Crystal & Symmetry & System & Functional & Result \\
\hline
Hf$_2$Ge & I4/mcm & Ir$_\text{Hf}$ defect, 1/16 substitution & r2SCAN+rVV10 & D(E) averaged from about 0.4 eV below to about 0.4 eV above E$_F$ 0.464 states/eV per atom \\
CuIrS$_2$(11$\bar{2}$0) & R$\bar{3}$m & 3.6 Å slab & PBEsol & work function 4.82 eV \\
K3NaH4S4 & P1 & - & HSE06 & median optical transition energy 8.976 eV \\
RuIr$_2$Co$_2$ & R$\bar{3}$m & - & SevenNet-0 (machine-learned potential) & wavenumber of the lowest-lying optical phonon at the Brillouin zone centre (negative if imaginary) 44.95 cm^-1 \\